We ran r2SCAN on hcp-Ru STGB (10$\bar{1}$3)[1$\bar{2}$10] with B solute (lowest-energy interstitial site, one solute atom per 0.67 nm²) (remark: this method missed its lab check) and found that its ΔE$_{seg}$ from a bulk Ru interstitial site (negative = attractive) is -1.98 eV.

We ran PBEsol on N at the coincidence interface of Ru(0001) with N-terminated TiN(111) (solute coverage 1 atom per 1.01 nm², 16:13 coincidence cell, 13.9° rotation, TiN strained 0.3% and 0.3%) (remark: not checked against measurements; an idealized interface, with no sites tried inside the TiN) and found that its segregation energy from interstitial solution in bulk ruthenium to the energetically most favourable site (negative if bound) is -0.38 eV.

When N at the coincidence interface of Ru(0001) with N-terminated WC-type TaN(0001) (solute coverage 1 atom per 1.01 nm², 16:13 coincidence cell, 13.9° rotation, TaN strained 2.2% and 2.2%) is calculated with r2SCAN (remark: not checked against measurements; an idealized interface, with no sites tried inside the TaN), the segregation energy from interstitial solution in bulk ruthenium to the energetically most favourable site (negative if bound) is -0.78 eV.

When C at the Ru(0001)/O-terminated α-quartz SiO$_2$(0001) coincidence interface (solute coverage 1 atom per 0.82 nm², 13:4 coincidence cell, 13.9° rotation, SiO$_2$ strained -0.9% and -0.9%) is calculated with PBEsol (remark: not checked against measurements; an idealized interface, with no sites tried inside the SiO2), the segregation energy from interstitial solution in bulk ruthenium to the energetically most favourable site (negative if bound) is -1.10 eV.